Crystal	Case	Method	Remark	Piezoelectric constant e33 [C/m²]
wurtzite AlN alloyed with Sc at 41.7% of the cation sites	(0001) film, biaxial strain ε = 0%, one Al₂₈Sc₂₀N₄₈ quasirandom cell, no domain walls	LDA	not checked against measurements; functionals disagree widely	3.53